hydroxylated α-Al2O3(0001) termination with 15.3 μ-OH/nm², F atom (bonded to Ge; accepting an H bond from O; one of 4 alike) of intact adsorbed GeF4, coverage 0.73 per nm²
functional: r2SCAN ΔSCF on r2SCAN+rVV10 geometries
remark: not checked against measurements
ΔEB(F 1s) relative to Ge-bonded F in GeF4 gas: -3.84 eV
initial-state term of ΔEB(F 1s) relative to F attached to Ge in GeF4 gas: -2.58 eV
screening term in ΔEB(F 1s) relative to Ge-bound F in GeF4(g): -1.26 eV

monoclinic HfO2(-111) hydroxylated to 2.3 bridged and 2.3 terminal OH groups/nm², F atom (bonded to C, and to Hf of the surface) of intact adsorbed hexafluorobutadiene, coverage 0.76 per nm²
functional: r2SCAN ΔSCF on r2SCAN+rVV10 geometries
remark: not checked against measurements; a bond of the surface opens
F 1s XPS chemical shift with respect to the F atom of gas-phase C4F6 that is bound to C and lies 1.31 Å from its non-hydrogen neighbour: -1.25 eV
initial-state part of the F 1s shift (relative to F bonded to C in gaseous C4F6, 1.31 Å from its heavy neighbour): 0.08 eV
final-state (screening) part of the F 1s shift (relative to F bonded to C in gaseous C4F6, 1.31 Å from its heavy neighbour): -1.33 eV

Mo(110), with half a layer of O in threefold hollows (2×1), F atom (bonded to Si; F-Si 1.57 Å; one of 2 alike) of intact adsorbed SiF4, coverage 0.89 per nm²
functional: RPBE ΔSCF on r2SCAN+rVV10 geometries
remark: not checked against measurements; partly dissociated, with a bond stretched by over 18%; at best metastable, as a reacted form is lower
F 1s core-electron binding energy shift (ΔCEBE) relative to F bound to Si in an isolated SiF4 molecule once the adsorbate-free substrate's work function is added: -3.31 eV

adsorbate-free Ru(0001), F atom (bonded to 3 Ru of the surface; one of 3 alike) of the adsorbed product of the step WF4* → WF3* + F* (earlier: WF6 dissociates at its bond to F, then the fragment gives F to the face), coverage 0.99 per nm²
functional: r2SCAN ΔSCF on r2SCAN+rVV10 geometries
remark: not checked against measurements; the product may have lower forms
F 1s core-electron binding energy shift (ΔCEBE) relative to F bound to W in an isolated WF6 molecule once the adsorbate-free substrate's work function is added: -5.20 eV
F 1s BE shift, initial-state part (adsorbate-free surface WF added, reference: F bonded to W in gas-phase WF6): -1.64 eV
final-state component ΔE_final of the F 1s shift from F bonded to W in WF6 gas, after addition of the work function of the surface without adsorbate: -3.56 eV

amorphous SiO2 surface at a coverage of 4.1 Si-CH3 groups per nm², F atom (in a molecule with no bond to the surface; bonded to C; one of 6 alike) of intact adsorbed hexafluoroacetylacetone (enol), coverage 0.69 per nm²
functional: HSE06 ΔSCF on r2SCAN+rVV10 geometries
remark: not checked against measurements; one small patch, and a learned potential made the glass; at best metastable, as a reacted form is lower
F 1s binding energy shift relative to F bonded to C in gas-phase hexafluoroacetylacetone (1.34 Å from its heavy neighbor): -1.07 eV

IGZO (InGaZnO4) [P2/m], (Hf_In–F_i) defect complex, Ga and Zn ordered in rows, charge 0, on the In site with 6 O at 2.17 to 2.23 Å, atom: F with 1 Hf at 2.20 Å, 7 O at 2.27 to 2.69 Å, 2 Zn at 2.29 Å, 1 Ga at 2.32 Å and 2 In at 2.54 to 2.55 Å, part of the defect
functional: HSE06 ΔSCF on r2SCAN geometries
remark: such values missed their lab check, which had only other elements
F 1s core-level binding energy shift relative to substitutional F on the O site in charge state +1: -2.08 eV

β-Si3N4 (0001) facet functionalized with NH2 at 6.0/nm² and NH at 6.0/nm², F atom (bonded to N of the surface) of reacted F2 (split into FH2N (with NH2 from the slab, with no bond to the surface) and F (on Si)), coverage 0.67 per nm²
functional: r2SCAN ΔSCF on r2SCAN+rVV10 geometries
remark: not checked against measurements; other products may be lower; less sure, as electrons probably drifted into a level that the hole pulls down
BE(F 1s) − BE(F 1s, F bonded to F in F2 gas): -6.29 eV
screening contribution to the F 1s binding energy shift vs. F bonded to F in gaseous F2: -2.51 eV

clean NiSi(010) (Pnma setting, b the shortest axis), F atom (in F3S; bonded to S; one of 3 alike) of reacted SF6 (split into F3S (on Ni) and 3 × F (on Si)), coverage 0.89 per nm²
functional: r2SCAN ΔSCF on r2SCAN+rVV10 geometries
remark: not checked against measurements; the thin slab distorts; the surface is metastable, as it has a lower form; other products may be lower
F 1s core-electron binding energy shift (ΔCEBE) relative to F bound to S in an isolated SF6 molecule once the adsorbate-free substrate's work function is added: -3.68 eV
F 1s BE shift, initial-state part (adsorbate-free surface WF added, reference: F bonded to S in gas-phase SF6): 0.18 eV
final-state component ΔE_final of the F 1s shift from F bonded to S in SF6 gas, after addition of the work function of the surface without adsorbate: -3.86 eV